First-principles data

| compound | system | functional | remark | log10 k_r (reverse reaction, k_r in s⁻¹) at 250 °C |
|---|---|---|---|---|
| bare Mo(110) | reaction Mo(cht)(CO)3 → Mo(cht)(CO)2* + CO* (Mo(cht)(CO)3 = tricarbonyl(cycloheptatriene)molybdenum) at a full inhibitor layer of pyridine (bound by pyridine → C5H4N* + ½ H2; 4.6 per nm²), less one molecule per cell,, 1.54 nm² cell, gas at 10 Pa | transition-state theory on r²SCAN+rVV10 | not checked against measurements; a spectator ligand has slipped on or left its metal; from a constrained structure, not a true saddle; the inhibitors move aside, over an unknown barrier; the top may be a constrained point on the way into the layer; with estimated vibrations | -10.4 |